Simulation summary

Formula, Space group, System, Method, Remark, Calculated least direct gap [eV], expt.
ferruccite (NaBF4), Cmcm, -, r²SCAN+D4, -, 9.44, -
zinc-blende GaSb, F-43m, on the r2SCAN+rVV10 structure, CAM-B3LYP, -, 2.85, "band gap = 0.72 eV (sphalerite, at Γ)"
BaZnOS, "Cmcm, orthorhombic", -, SCAN, -, 2.95, -
K3B6O10Br, "R3m, rhombohedral", single point on the r2SCAN geometry, DD-r²SCANH with spin-orbit coupling, -, 8.62, -
ZnS2, Pa-3, -, GGA-PBE, -, 1.75, -
WOF4, "P-1, triclinic", -, RPBE, it relaxed far from the starting structure, 4.70, -
orthorhombic Cd2SnO4, -, -, SCAN, -, 1.03, -
layered perovskite Sr2RuO4, "I4/mmm, tetragonal", -, B3LYP, -, 1.85, -